Computed values

## ZnMoN$_{2}$ [P6$_{3}$mc, no. 186]
HSE06 with spin-orbit coupling where it matters, at 300 K results
m*$_{DOS}$,e (HSE06): 1.58 m_0

## MgZnGeO4 [Imma]
DFT-HSE06 results
m*$_{DOS}$,e (HSE06): 0.30 m_0
n-type Fermi surface complexity factor N$_{v}$*K* from HSE06: 1
effective mass m* of electrons along the axis of smallest mass from the HSE06 hybrid functional: 0.29 m_0
HSE06 electron effective mass along the heaviest direction: 0.33 m_0
HSE06 minimum direct CB1–CB2 splitting near the CBM: 1.78 eV
assured n-type complexity factor calculated with the HSE06 hybrid functional: 1

## AlSi$_{8}$As [R3m, no. 160]
HSE06 with spin-orbit coupling where it matters, at 300 K results
m*$_{DOS}$,e (HSE06): 2.05 m_0

## GeICl [Pnma, no. 62], carriers: electrons
HSE06 with spin-orbit coupling where it matters, at 300 K results
m*$_{DOS}$,e (HSE06): 1.73 m_0

## NaLi2In3Se3S3 [P31m]
HSE06 with spin-orbit coupling where it matters, at 300 K results
m*$_{DOS}$,e (HSE06): 1.62 m_0

## CaGa$_{2}$O$_{4}$ (calcium gallate) [Pna2$_{1}$, no. 33]
DFT-HSE06 results
m*$_{DOS}$,e (HSE06): 0.38 m_0
n-type Fermi surface complexity factor N$_{v}$*K* from HSE06: 1
effective mass m* of electrons along the axis of smallest mass from the HSE06 hybrid functional: 0.37 m_0
HSE06 electron effective mass along the heaviest direction: 0.41 m_0
HSE06 minimum direct CB1–CB2 splitting near the CBM: 1.76 eV
assured n-type complexity factor calculated with the HSE06 hybrid functional: 1

## ZnGa$_{2}$GeN$_{4}$ [Pmn2$_{1}$, no. 31]
HSE06 with spin-orbit coupling where it matters, at 300 K results
m*$_{DOS}$,e (HSE06): 0.21 m_0

## LiBeSb [R3m, no. 160]
DFT-HSE06 results
m*$_{DOS}$,e (HSE06): 2.01 m_0
n-type Fermi surface complexity factor N$_{v}$*K* from HSE06: 11.0
effective mass m* of electrons along the axis of smallest mass from the HSE06 hybrid functional: 0.31 m_0
HSE06 electron effective mass along the heaviest direction: 1.04 m_0
HSE06 minimum direct CB1–CB2 splitting near the CBM: 0.03 eV
assured n-type complexity factor calculated with the HSE06 hybrid functional: 11.0

## Cu2ZnGaSi2P3S3 [P31]
HSE06 with spin-orbit coupling where it matters, at 300 K results
m*$_{DOS}$,e (HSE06): 1.30 m_0

## BeGaNS [R3m, no. 160]
HSE06 with spin-orbit coupling where it matters, at 300 K results
m*$_{DOS}$,e (HSE06): 0.40 m_0

## SnICl [Pmn21], carriers: electrons
HSE06 with spin-orbit coupling where it matters, at 300 K results
m*$_{DOS}$,e (HSE06): 1.23 m_0

## Hf$_{3}$O$_{2}$S$_{4}$ [C2/m, no. 12], carriers: electrons
HSE06 with spin-orbit coupling where it matters, at 300 K results
m*$_{DOS}$,e (HSE06): 2.21 m_0

## HgGa$_{2}$Si$_{6}$Se$_{2}$ [R$\bar{3}$m, no. 166]
HSE06 with spin-orbit coupling where it matters, at 300 K results
m*$_{DOS}$,e (HSE06): 1.84 m_0

## Zn2Si15P2S [P-4m2]
HSE06 with spin-orbit coupling where it matters, at 300 K results
m*$_{DOS}$,e (HSE06): 0.50 m_0

## ZnAl4P4S [R3m]
HSE06 with spin-orbit coupling where it matters, at 300 K results
m*$_{DOS}$,e (HSE06): 0.85 m_0

## LaBi$_{2}$Te$_{4}$I [P3m1, no. 156], carriers: electrons
HSE06 with spin-orbit coupling where it matters, at 300 K results
m*$_{DOS}$,e (HSE06): 0.40 m_0

## CaICl (calcium chloride iodide) [C2/m, no. 12]
HSE06 with spin-orbit coupling where it matters, at 300 K results
m*$_{DOS}$,e (HSE06): 1.53 m_0

## Be$_{3}$SiP$_{2}$Se$_{2}$ [P$\bar{4}$m2, no. 115]
HSE06 with spin-orbit coupling where it matters, at 300 K results
m*$_{DOS}$,e (HSE06): 0.61 m_0

## AlSiS [R$\bar{3}$m, no. 166]
HSE06 with spin-orbit coupling where it matters, at 300 K results
m*$_{DOS}$,e (HSE06): 1.69 m_0

## KLi$_{2}$YP$_{2}$ [P$\bar{3}$m1, no. 164]
HSE06 with spin-orbit coupling where it matters, at 300 K results
m*$_{DOS}$,e (HSE06): 4.01 m_0

## SiP (silicon phosphide) [P6$_{3}$/mmc, no. 194]
HSE06 with spin-orbit coupling where it matters, at 300 K results
m*$_{DOS}$,e (HSE06): 1.60 m_0

## HgB$_{2}$Se$_{2}$ [R$\bar{3}$m, no. 166]
HSE06 with spin-orbit coupling where it matters, at 300 K results
m*$_{DOS}$,e (HSE06): 0.40 m_0

## PbSn$_{2}$PoTe$_{2}$ [Pnma, no. 62]
HSE06 with spin-orbit coupling where it matters, at 300 K results
m*$_{DOS}$,e (HSE06): 0.63 m_0

## Mg$_{2}$TiS$_{4}$ [Imma, no. 74]
HSE06 with spin-orbit coupling where it matters, at 300 K results
m*$_{DOS}$,e (HSE06): 0.86 m_0